Relaxed structures from a DFT study of C on Si's site near the interface of SiO2 on the polar faces of 4H-SiC

They can include metastable forms and reference structures, such as a clean host or a free molecule. Learned potentials proposed many of the starting structures, and made any amorphous part.

A periodic cell (C183H16O126Si239), relaxed in HSE06:
564
Lattice="10.6704 11.089 0 -11.524 11.089 0 -0.8096 0.6209 25.9901" pbc="T T T"
C 4.059 4.636 0.509
C 3.632 15.726 0.496
C 3.164 7.624 0.633
C 4.528 12.724 0.622
C 2.724 18.72 0.591
C 0.965 5.303 0.732
C -4.949 6.869 0.696
C 6.155 6.867 0.71
C -2.825 9.038 0.702
C 8.275 9.036 0.715
C 7.542 12.137 0.747
C -3.557 12.151 0.729
C -6.586 12.726 0.658
C 0.543 16.405 0.713
C 1.886 2.387 0.777
C -1.083 3.057 0.807
C -1.917 6.073 0.814
C 0.182 8.296 0.809
C -5.792 9.825 0.784
C 5.307 9.816 0.787
C -8.779 10.572 0.772
C 2.324 10.567 0.756
C -0.67 11.21 0.773
C 10.427 11.207 0.783
C 1.466 13.473 0.754
C -1.507 14.154 0.793
C -4.491 14.988 0.787
C 6.608 14.985 0.784
C -2.338 17.168 0.805
C -0.247 19.386 0.811
Si 2.749 5.852 1.178
Si -7.895 13.989 1.243
Si 3.211 13.987 1.217
Si 2.324 16.949 1.161
Si -3.25 7.328 1.348
Si -6.232 8.092 1.317
Si 4.873 8.088 1.337
Si 1.896 8.825 1.345
Si -4.063 10.336 1.271
Si 7.034 10.329 1.282
Si -5.789 16.223 1.301
Si 5.307 16.223 1.289
Si 1.466 19.915 1.34
Si 0.606 3.584 1.401
Si -2.361 4.325 1.402
Si -0.229 6.59 1.443
Si -1.116 9.507 1.379
Si -7.062 11.049 1.372
Si 4.041 11.051 1.355
Si -10.064 11.757 1.397
Si 1.037 11.756 1.381
Si -4.925 13.272 1.359
Si 6.175 13.269 1.355
Si 0.185 14.679 1.376
Si -2.785 15.42 1.392
Si -0.652 17.682 1.441
Si -3.671 18.416 1.356
Si -1.543 20.594 1.389
Si -1.889 12.465 1.497
Si 9.209 12.457 1.514
C 2.75 5.844 3.13
C 2.325 16.938 3.117
C -3.225 7.324 3.232
C -6.225 8.076 3.207
C 4.876 8.075 3.22
C 1.905 8.81 3.233
C -4.063 10.319 3.191
C 7.034 10.315 3.198
C -7.061 11.04 3.249
C 4.037 11.041 3.237
C -4.929 13.245 3.243
C 6.168 13.244 3.24
C -7.903 13.99 3.17
C 3.198 13.988 3.151
C -5.798 16.204 3.201
C 5.3 16.205 3.192
C -3.649 18.411 3.238
C 1.479 19.897 3.23
C 0.619 3.612 3.276
C -2.362 4.361 3.272
C -0.223 6.576 3.295
C -1.098 9.526 3.26
C -10.055 11.76 3.274
C 1.044 11.761 3.26
C -1.921 12.483 3.333
C 9.176 12.48 3.345
C 0.196 14.705 3.256
C -2.787 15.452 3.265
C -0.648 17.665 3.292
C -1.524 20.613 3.268
Si 2.342 4.128 3.828
Si 4.447 6.344 3.827
Si -4.51 8.576 3.829
Si 6.59 8.574 3.838
Si -6.214 14.479 3.848
Si 4.883 14.48 3.84
Si 1.919 15.218 3.812
Si 4.021 17.435 3.818
Si 1.072 18.164 3.849
Si 0.211 1.898 3.932
Si -0.653 4.848 3.898
Si -3.662 5.599 3.854
Si 1.497 7.076 3.853
Si -1.519 7.809 3.888
Si -7.492 9.31 3.865
Si 3.607 9.312 3.864
Si 0.618 10.03 3.879
Si -2.372 10.756 3.898
Si 8.725 10.753 3.906
Si -5.352 11.522 3.865
Si 5.744 11.521 3.863
Si -8.338 12.271 3.864
Si 2.761 12.272 3.852
Si -0.214 12.99 3.916
Si -3.225 13.727 3.891
Si 7.871 13.725 3.896
Si -1.077 15.937 3.891
Si -4.087 16.687 3.857
Si -1.943 18.896 3.892
Si 0.193 21.117 3.885
C 2.344 4.126 5.739
C -3.657 5.598 5.745
C 4.453 6.345 5.73
C 1.494 7.075 5.748
C -4.51 8.568 5.731
C 6.589 8.567 5.737
C -6.212 14.471 5.748
C 4.886 14.472 5.741
C 1.918 15.216 5.726
C -4.083 16.686 5.748
C 4.026 17.435 5.723
C 1.068 18.164 5.745
C 0.201 1.898 5.803
C -0.654 4.851 5.775
C -1.514 7.809 5.77
C -7.49 9.305 5.76
C 3.607 9.307 5.758
C 0.621 10.031 5.773
C -2.374 10.756 5.779
C 8.723 10.755 5.785
C -5.354 11.507 5.756
C 5.743 11.507 5.755
C -8.339 12.263 5.765
C 2.758 12.264 5.756
C -0.225 12.988 5.791
C -3.227 13.723 5.771
C 7.869 13.722 5.775
C -1.08 15.939 5.769
C -1.94 18.897 5.773
C 0.195 21.119 5.778
Si 0.641 3.63 6.385
Si -2.37 4.363 6.374
Si 2.763 5.845 6.385
Si -0.216 6.581 6.372
Si -3.235 7.33 6.36
Si -6.213 8.068 6.369
Si 4.884 8.068 6.371
Si 1.908 8.8 6.389
Si -1.087 9.533 6.398
Si -4.083 10.278 6.396
Si 7.014 10.278 6.398
Si -7.06 11.026 6.393
Si 4.037 11.028 6.389
Si -10.041 11.757 6.408
Si 1.056 11.759 6.4
Si -1.944 12.485 6.384
Si 9.152 12.485 6.39
Si -4.938 13.227 6.379
Si 6.158 13.228 6.377
Si -7.91 13.982 6.392
Si 3.187 13.983 6.383
Si 0.216 14.719 6.377
Si -2.796 15.451 6.372
Si -5.795 16.201 6.362
Si 5.301 16.202 6.358
Si 2.337 16.934 6.378
Si -0.642 17.668 6.37
Si -3.66 18.417 6.363
Si 1.482 19.887 6.39
Si -1.513 20.621 6.402
C -0.211 6.583 8.247
C -3.236 7.334 8.237
C -2.792 15.446 8.25
C -5.798 16.201 8.245
C 5.299 16.202 8.242
C -0.638 17.67 8.245
C -3.662 18.422 8.238
C 0.646 3.628 8.262
C -2.366 4.358 8.251
C 2.76 5.842 8.283
C -6.211 8.065 8.265
C 4.887 8.065 8.266
C -9.189 8.797 8.281
C 1.908 8.797 8.279
C -1.085 9.535 8.283
C -4.083 10.279 8.288
C 7.014 10.28 8.288
C -7.062 11.02 8.29
C 4.035 11.022 8.286
C -10.043 11.758 8.297
C 1.053 11.759 8.29
C -1.946 12.479 8.256
C 9.15 12.48 8.261
C -4.943 13.214 8.262
C 6.154 13.216 8.26
C -7.91 13.973 8.29
C 3.187 13.975 8.282
C 0.22 14.717 8.255
C 2.333 16.93 8.277
C -1.512 20.624 8.285
Si -1.934 6.116 8.825
Si -1.482 14.193 8.848
Si -4.532 14.945 8.836
Si 6.565 14.947 8.835
Si -2.361 17.203 8.825
Si -1.056 3.105 8.851
Si 1.054 5.346 8.914
Si -4.934 6.832 8.889
Si -7.908 7.565 8.917
Si 3.19 7.566 8.918
Si 0.2 8.301 8.903
Si -2.8 9.046 8.904
Si -5.789 9.783 8.927
Si 5.309 9.784 8.923
Si -8.764 10.521 8.921
Si 2.333 10.522 8.916
Si -11.76 11.266 8.912
Si -0.663 11.266 8.908
Si -3.649 12.006 8.917
Si 7.448 12.007 8.918
Si -6.641 12.739 8.946
Si 4.456 12.741 8.939
Si -9.613 13.489 8.93
Si 1.485 13.489 8.923
Si -7.49 15.695 8.922
Si 3.607 15.697 8.916
Si 0.627 16.434 8.909
Si -5.36 17.92 8.89
Si -0.228 19.389 8.902
Si -3.228 20.135 8.905
C -1.043 3.091 10.711
C -1.934 6.119 10.672
C -1.471 14.177 10.708
C -4.541 14.932 10.685
C 6.557 14.935 10.685
C -2.362 17.206 10.672
C 1.054 5.339 10.822
C -4.933 6.829 10.787
C -7.905 7.564 10.823
C 3.196 7.565 10.823
C 0.197 8.293 10.793
C -2.801 9.043 10.798
C -5.789 9.782 10.834
C 5.31 9.782 10.827
C -8.769 10.52 10.811
C 2.33 10.521 10.804
C -11.764 11.271 10.803
C -0.667 11.271 10.799
C -3.645 12.007 10.828
C 7.452 12.009 10.828
C -9.616 13.494 10.837
C 1.482 13.495 10.828
C -7.486 15.691 10.829
C 3.612 15.695 10.822
C 0.625 16.427 10.818
C -5.358 17.915 10.786
C -0.233 19.38 10.791
C -3.23 20.131 10.798
C -6.645 12.734 10.877
C 4.454 12.737 10.868
Si -2.364 4.352 11.092
Si -2.791 15.438 11.091
Si -5.327 5.091 11.389
Si -0.256 6.558 11.397
Si -3.216 7.296 11.387
Si -9.201 8.795 11.423
Si 1.901 8.797 11.423
Si -1.083 9.539 11.397
Si -4.077 10.276 11.445
Si 7.02 10.278 11.444
Si -10.051 11.76 11.417
Si 1.046 11.761 11.408
Si -5.752 16.177 11.389
Si -0.685 17.646 11.396
Si -3.642 18.384 11.389
Si -1.512 20.627 11.396
Si -1.51 1.423 11.456
Si 0.604 3.618 11.461
Si 2.766 5.84 11.456
Si -6.2 8.058 11.471
Si 4.904 8.058 11.467
Si -7.078 10.994 11.495
Si 4.023 10.996 11.482
Si -1.937 12.509 11.457
Si -4.918 13.249 11.454
Si 6.179 13.252 11.451
Si -7.924 13.983 11.512
Si 3.174 13.988 11.501
Si 0.177 14.706 11.455
Si 2.337 16.928 11.453
C -2.357 4.334 12.815
C -2.785 15.418 12.814
C -5.281 5.077 13.269
C -0.282 6.526 13.297
C -3.198 7.263 13.28
C 1.886 8.792 13.3
C -1.079 9.551 13.267
C -4.078 10.272 13.335
C 7.019 10.276 13.334
C -10.049 11.757 13.275
C 1.05 11.76 13.265
C -5.706 16.162 13.267
C -0.714 17.613 13.295
C -3.623 18.351 13.286
C 1.446 19.877 13.297
C -1.513 20.639 13.263
C -1.514 1.448 13.431
C 0.564 3.619 13.415
C 2.787 5.855 13.358
C -6.186 8.05 13.418
C 4.925 8.051 13.409
C -7.083 10.974 13.427
C 4.022 10.978 13.405
C -1.942 12.53 13.437
C -4.904 13.259 13.385
C 6.194 13.264 13.383
C 0.135 14.706 13.407
C 2.355 16.94 13.357
C -7.946 13.999 13.483
C 3.155 14.006 13.464
Si -0.903 4.787 13.845
Si -3.46 5.431 13.79
Si -1.501 7.805 13.843
Si -1.331 15.874 13.841
Si -3.886 16.517 13.79
Si -1.929 18.895 13.848
Si -2.741 2.877 13.873
Si -6.546 6.291 13.925
Si 4.56 6.293 13.921
Si 1.424 7.067 13.898
Si -10.488 10.035 13.887
Si 0.621 10.039 13.886
Si -2.368 10.761 13.942
Si 8.729 10.77 13.93
Si -3.168 13.962 13.874
Si 0.991 18.151 13.894
Si 0.225 1.864 13.998
Si 2.245 4.195 14.046
Si -4.437 8.517 13.962
Si 6.67 8.522 13.97
Si 3.566 9.213 14.04
Si -5.354 11.512 13.977
Si 5.743 11.518 13.971
Si -8.374 12.223 13.997
Si 2.734 12.231 13.963
Si -0.202 12.953 13.994
Si -6.175 14.496 13.964
Si 4.921 14.501 13.963
Si 1.815 15.279 14.041
Si -7.555 9.207 14.057
C -2.378 4.401 15.132
C -2.804 15.489 15.13
H 1.268 7.14 15.346
H 0.83 18.216 15.341
O 4.808 6.156 15.548
O -1.559 7.921 15.472
O -10.459 10.188 15.532
O 0.674 10.203 15.53
O -1.978 19.026 15.479
O -6.314 6.151 15.553
O -4.112 8.539 15.591
O 7.009 8.559 15.602
O -2.363 10.481 15.573
O 8.742 10.51 15.56
O -5.44 11.53 15.595
O 5.633 11.541 15.588
O -8.604 12.078 15.63
O 2.523 12.11 15.593
O -6.002 14.713 15.593
O 5.087 14.715 15.593
O 0.422 1.641 15.658
O 1.986 4.503 15.657
O -7.823 8.939 15.675
O 3.368 8.95 15.665
O 0.001 12.735 15.654
O 1.55 15.566 15.656
Si -2.616 8.967 16.132
Si -3.018 20.092 16.135
H -2.397 4.441 16.218
Si 1.102 11.621 16.222
H -2.82 15.531 16.215
Si -10.035 11.592 16.254
Si -6.335 15.997 16.518
Si 4.746 15.995 16.523
H -0.715 1.84 17.001
Si 2.407 5.159 17.086
O 2.486 6.771 17.084
Si -8.077 8.244 17.141
Si 3.144 8.254 17.128
H -1.123 12.899 17.078
Si 1.956 16.21 17.095
O 1.997 17.823 17.095
Si -5.292 11.841 17.159
Si 5.771 11.842 17.155
O -4.07 12.878 17.34
O 6.996 12.865 17.358
O 3.435 15.641 17.398
O -7.648 15.656 17.393
O -4.853 5.277 17.669
O -2.365 8.866 17.698
O -6.632 12.549 17.743
O -5.262 16.354 17.665
O -2.722 20.059 17.702
O -6.608 8.211 17.8
O 4.61 8.168 17.806
O 1.221 11.473 17.822
O 4.428 12.541 17.751
O -1.069 1.6 17.866
O -5.028 10.409 17.885
O 6.063 10.418 17.875
O -9.973 11.402 17.862
O -1.497 12.703 17.946
O -9.106 9.036 18.124
O 2.159 9.109 18.089
O 1.498 4.643 18.317
O 1.064 15.664 18.328
Si 8.189 13.203 18.392
Si -2.913 13.291 18.39
O -2.823 14.918 18.523
O -2.448 3.728 18.606
Si -5.555 9.077 18.65
Si 5.61 9.087 18.676
O -2.185 6.43 18.821
O -2.561 17.637 18.824
Si 1.492 10.31 18.948
Si -2.746 7.95 18.97
Si -9.751 10.24 19.012
Si -3.045 19.174 19.005
O -4.359 8.072 19.069
Si -7.016 13.302 19.126
Si 4.093 13.298 19.149
O -8.576 13.706 19.197
O -4.654 19.284 19.162
Si -5.273 5.034 19.258
O 2.534 13.686 19.299
Si -5.675 16.109 19.254
O -6.075 14.558 19.432
O 5.016 14.568 19.414
Si -2.854 16.196 19.525
Si 1.864 3.726 19.615
Si -2.47 5.017 19.584
O 0.076 9.979 19.645
O 7.866 12.367 19.743
Si 1.435 14.803 19.664
H -6.727 17.014 19.71
H 4.336 17.019 19.708
O -0.538 21.038 19.702
O -3.332 12.58 19.783
O -6.311 9.567 19.975
O 4.826 9.555 19.989
O 0.504 3.024 20.124
O -4.341 16.325 20.144
O -3.958 5.221 20.183
O -8.703 10.591 20.223
O 2.494 10.675 20.191
O 0.076 14.114 20.209
O -2.077 8.6 20.273
O -6.697 12.24 20.287
O 4.526 12.253 20.293
O -2.308 19.773 20.327
Si -7.134 10.746 20.682
Si 4.049 10.769 20.687
O -1.784 15.939 20.697
O -1.427 4.72 20.775
Si -1.005 9.674 20.809
C -1.397 20.709 20.75
O 2.431 4.624 20.866
O 1.985 15.761 20.881
Si 8.4 12.01 21.218
O -2.073 21.835 21.22
Si -0.514 3.485 21.303
O -1.835 10.976 21.298
Si -2.846 12.247 21.279
Si -0.961 14.693 21.322
O -1.418 2.219 21.713
O 0.587 17.803 21.713
O 1.025 6.63 21.765
O -1.984 13.538 21.765
O -0.677 20.178 21.823
O -0.233 8.981 22.057
Si 1.644 5.185 22.175
O -6.607 10.669 22.215
O 4.548 10.678 22.227
O 7.054 11.815 22.153
O -4.19 12.003 22.176
Si 1.202 16.37 22.171
O 0.431 4.122 22.482
O -0.028 15.334 22.505
Si -0.28 18.817 22.63
Si 0.193 7.6 22.757
Si -5.49 11.517 23.045
Si 5.694 11.513 23.034
O -1.136 6.779 23.222
O -1.572 17.98 23.192
O 2.53 5.447 23.505
O 2.09 16.638 23.502
O -6.315 12.645 23.826
O 4.882 12.714 23.752
O 0.689 19.171 23.894
O 1.153 7.879 24.036
O -2.27 4.455 24.126
O -2.665 15.596 24.12
O 3.659 14.796 24.2
O -1.329 2.04 24.349
O -6.03 6.001 24.31
O -7.18 8.187 24.254
O 3.929 8.191 24.284
O -4.429 8.258 24.293
O 2.346 10.092 24.33
O -4.932 10.657 24.282
O 6.172 10.682 24.325
O 0.005 11.296 24.341
O 2.271 12.631 24.34
O -1.768 13.148 24.342
O -7.351 14.797 24.253
O -6.454 17.098 24.316
O -4.859 19.358 24.297
O -8.667 10.174 24.364
O -2.385 10.399 24.353
O -11.089 11.251 24.356
O -8.908 12.716 24.391
O -2.806 21.473 24.361
Si -1.516 5.871 24.494
Si -1.922 17.033 24.459
Si -7.838 16.26 24.612
Si 3.241 16.273 24.594
Si -8.677 8.6 24.717
Si 3.712 13.29 24.704
Si -5.794 7.526 24.817
Si 5.313 7.527 24.833
Si 2.428 8.548 24.772
Si -3.783 9.686 24.837
Si -7.435 13.299 24.761
Si 7.318 9.687 24.854
Si 1.511 11.326 24.902
Si -9.591 11.354 24.923
Si 9.641 11.635 24.911
Si -1.464 11.653 24.901
Si -2.296 3.123 25.077
Si -2.725 14.248 25.058
O -0.108 5.663 25.314
O -4.081 13.267 25.345
O -0.512 16.834 25.279
O -2.553 6.76 25.371
O 7.027 13.233 25.363
O -2.969 17.888 25.363
H 0.571 14.096 25.65
H 0.992 3.016 25.674
H -4.837 4.505 25.68
H -0.649 8.869 25.705
H 4.472 10.443 25.684
H -6.636 10.467 25.682
H -5.276 15.593 25.684
H -1.08 19.962 25.707
